DFT results

V₂ReS₆ (Cm), uniaxial strain ε = -1.5% along [010] by r²SCAN+D3(BJ) => distance from V to its farthest first-shell neighbor 2.341 Å, mean lateral strain ε_lat 0.333 %